First-principles data

| Formula | System | Theory | Remark | Harmonic vibrational wavenumber ν̃ [cm^-1] |
|---|---|---|---|---|
| α-cristobalite SiO2(101) surface with 4.9 single silanol groups per nm² | gain peak (mostly the O-H stretch of weakly hydrogen-bonded OH bonded to Si; the 3rd highest in wavenumber of 3 such) in the infrared difference spectrum (after less before, reacting groups only, field normal to the surface, 20 cm-1 line width) of the step O-H* + MoOCl4 → O-MoOCl3* + HCl, 1.6 nm² cell | r2SCAN+rVV10 | such values missed their lab check in r2SCAN+rVV10; the product may have lower forms | 3729 |